DFT results

Calculations on an atomically thin sheet of germanium selenide (GeSe) (+3% biaxial strain in its plane) with DFT (LDA) yield an ionization potential (IP) of 4.9 eV.
With DFT-PBEsol, we obtain for an atomically thin sheet of Bi2SbScTe6 (remark: doubtful) an ionization potential (IP) of 5.5 eV.
Calculations on an atomically thin sheet of GaInS2 with HSEsol (remark: doubtful) yield an ionization potential (IP) of 6.8 eV.
With DFT (r2SCAN), we obtain for a sheet of MoS2 an ionization potential (IP) of 6.1 eV.
Calculations on an atomically thin sheet of Ga8SSe5Te2 with DFT-PBEsol yield an ionization potential (IP) of 5.6 eV.
Calculations on a sheet of Hf4TiSnS12 with HSEsol yield an ionization potential (IP) of 6.9 eV.
With DFT-PBEsol, we obtain for an atomically thin sheet of SSb2Te2 (remark: doubtful) an ionization potential (IP) of 5.7 eV.
With HSE06@PBE, we obtain for an atomically thin sheet of Hf2S2Se4Zr (+2.25% uniaxial strain in its plane, at right angles to a shortest lattice vector) an ionization potential (IP) of 6.3 eV.
With DFT-PBEsol, we obtain for an atomically thin sheet of germanium telluride (GeTe) an ionization potential (IP) of 4.2 eV.
Calculations on an atomically thin sheet of Sc2SnTe4 with revPBE yield an ionization potential (IP) of 4.9 eV.
With WC, we obtain for an atomically thin sheet of nickel dioxide (NiO2) (+1.5% biaxial strain in its plane) an ionization potential (IP) of 8.0 eV.
Calculations on an atomically thin sheet of Bi2SbScSe2Te4 with hybrid DFT (HSE06) (remark: doubtful) yield an ionization potential (IP) of 5.8 eV.
With PBEsol+D3, we obtain for a sheet of SnO an ionization potential (IP) of 5.6 eV.
Calculations on a sheet of HfZrS4 with HSE06@PBE yield an ionization potential (IP) of 6.8 eV.
Calculations on an atomically thin sheet of diphosphorus triselenide (P2Se3) (+1% uniaxial strain in its plane, at right angles to a shortest lattice vector) with DFT-PBEsol (remark: doubtful: the k-points may have missed a band edge, or a crossing of bands) yield an ionization potential (IP) of 5.4 eV.
Calculations on an atomically thin sheet of molybdenum ditelluride (MoTe2) (+1.6% uniaxial strain in its plane, at right angles to a shortest lattice vector) with HSE06@PBE yield an ionization potential (IP) of 5.0 eV.
Calculations on a sheet of Sb2SeTe2 (+2% uniaxial strain along a shortest lattice vector) with DFT-PBEsol yield an ionization potential (IP) of 5.0 eV.
With BLYP, we obtain for an atomically thin sheet of In2SSe (-1.2% biaxial strain in its plane) (remark: doubtful) an ionization potential (IP) of 6.0 eV.
With DFT (r2SCAN), we obtain for a sheet of P an ionization potential (IP) of 5.2 eV.
With RPBE+D3, we obtain for an atomically thin sheet of GeSSe (+1.6% biaxial strain in its plane) (remark: doubtful) an ionization potential (IP) of 5.8 eV.
With DFT (LDA), we obtain for an atomically thin sheet of H2Mg2O3 an ionization potential (IP) of 3.7 eV.
Calculations on an atomically thin sheet of BaIn2Te4 (on the lattice of BaBi2Te4) with DFT (r2SCAN) yield an ionization potential (IP) of 6.1 eV.
With DFT-PBE, we obtain for an atomically thin sheet of NbReS4 an ionization potential (IP) of 5.7 eV.
Calculations on an atomically thin sheet of titanium ditelluride (TiTe2) with HSEsol yield an ionization potential (IP) of 5.7 eV.
Calculations on a sheet of ZrSe2 (on the lattice of SnSe2) with DFT (r2SCAN) yield an ionization potential (IP) of 6.1 eV.
With DFT-PBEsol, we obtain for a sheet of W2S3Se (remark: doubtful) an ionization potential (IP) of 5.4 eV.
Calculations on an atomically thin sheet of GeO4Sn (-0.8% uniaxial strain along a shortest lattice vector) with hybrid DFT (HSE06) yield an ionization potential (IP) of 9.8 eV.
With r²SCAN+D3(BJ), we obtain for an atomically thin sheet of antimony phosphide (SbP) (+4.5% biaxial strain in its plane) (remark: doubtful) an ionization potential (IP) of 4.7 eV.
With DFT-PBEsol, we obtain for an atomically thin sheet of Mo2S3Te (+1.5% biaxial strain in its plane) an ionization potential (IP) of 5.5 eV.
Calculations on an atomically thin sheet of boron nitride (BN) with SCAN yield an ionization potential (IP) of 6.0 eV.
Calculations on an atomically thin sheet of zirconium disulfide (ZrS2) (on the lattice of SnS2) with DFT (r2SCAN) yield an ionization potential (IP) of 6.8 eV.
With DFT (LDA), we obtain for an atomically thin sheet of Br6Cu2Re an ionization potential (IP) of 5.8 eV.